| Crystal | Space group | Case | Method | Remark | Result |
|---|---|---|---|---|---|
| β-phase ZrF$_{4}$(100) | - | reaction Zr* + 4 F* + 3 Si(CH3)3(OCH3)(g) → Zr vacancy + ZrF(OCH3)3(g) + 3 SiF(CH3)3(g) at a top Zr atom (originally bonded to 6 F), 1.54 nm² surface cell | HSE06-D3(BJ)//r²SCAN+rVV10 | r2SCAN+rVV10 missed its lab check on which materials etch | overall reaction energy per atom removed 2.78 eV |
| Σ7 (321)[-111] symmetric tilt grain boundary in diamond-cubic C | - | - | r²SCAN | not checked against measurements | work of separation 7.19 J/m² |
| cubic Al | Fm$\bar{3}$m | Mg on Al's site at the coherent twin boundary on (111), vs. its position in the bulk host | RPBE on rescaled r²SCAN geometries (VASP) | not checked against measurements | site energy (0.0 Å from the fault's middle, in hexagonal stacking) 0.009 eV; site energy (2.3 Å from the fault's middle, in cubic stacking) -0.028 eV |
| bare amorphous InGaZnO4 | - | surface Zn atom (bonded to 3 O, and to O of the adsorbate; 1.6 Å below the adsorbate-free surface's top heavy atom) beside intact adsorbed MeOH, coverage 0.86 per nm² | r²SCAN ΔSCF on r²SCAN+rVV10 geometries | its lab check passed, but had no case like this; one small patch, and a learned potential made the glass; its calibration, in a metal, may not carry over | core-level Zn 2p3/2 binding energy (from the vacuum level of the adsorbate-free surface, calibrated to one measured line) 1027.49 eV |
| methylated amorphous SiO$_{2}$ with 2.8 Si-CH$_{3}$/nm² and 1.4 OH/nm² (model of SiOCH) | - | RuO4 adsorbed on a full inhibitor layer of butyltrihydroxysilane (bound by Si(nBu)(OH)3 → SiC4H11O3* + H*; 2.8 per nm²), less one molecule per cell,, 1.45 nm² surface unit cell, gas-phase pressure of 10 Pa | transition-state theory on r²SCAN+rVV10 | not checked against measurements; one patch of a glass that a learned potential made; the slab may have a lower form; with estimated vibrations | log10 of the equilibrium fractional coverage by the intact molecule, ignoring reactions (250 °C) -4.2 |
| gaseous CH2=C=O | - | name: ketene | ωB97X-D3(BJ) | - | zero-point energy 0.869 eV; lowest harmonic wavenumber 447 cm-1; highest harmonic wavenumber 3316 cm-1 |
| V_O near the a-HfO$_{2}$/a-InGaZnO$_{4}$ interface | - | 1.0 Å into the amorphous InGaZnO4 from interface 1, total charge +1, reaction: H in the O vacancy → the vacancy + H on a nearby anion | r²SCAN | one path at one site in one model; may include a change elsewhere in the stack; not checked against measurements | forward barrier 0.63 eV |
| the gas-phase reaction [BH2(OtBu)]2 → 2 BH2(OtBu) | - | - | CCSD(T)//PBE0-D3(BJ) | not checked against measurements | dissociation enthalpy at 298 K 49.3 kJ/mol |
| aqueous [Ge(C2O4)(OH)2(H2O)2] | - | octahedral, singlet, ligand bound by 2 carboxyl O; ligand, in any protonation state: oxalate | ωB97M-V/SMD//B3LYP-D4 with 12 explicit outer waters | - | total intrinsic atomic orbital charge on the outer waters 0.23 e |
| BMe3 adsorbed on amorphous HfO2 with 6.7 OH per nm² | - | adsorbed as the whole molecule, 0.84 per square nanometre | HSE06-D3//r²SCAN+rVV10 | not checked against measurements; one small patch, and a learned potential made the glass | adsorption energy (negative if bound) -0.90 eV |
| gas-phase dissociative electron attachment e⁻ + Hmmp → mmp + H⁻ | - | parent molecule: 1-methoxy-2-methyl-2-propanol, mmp: 1-methoxy-2-methyl-2-propoxyl radical | PBE0-D3(BJ)//ωB97X-D3(BJ) | not checked against measurements | thermochemical threshold energy at 0 K 3.73 eV |
| initially bare anatase TiO2(101), after replacing 2.6 O per nm² by S | - | 1.16 nm² surface cell | HSE06//r²SCAN+rVV10 | - | shift of the vacuum level from the unmodified surface (against the potential deep in the slab) 0.45 eV |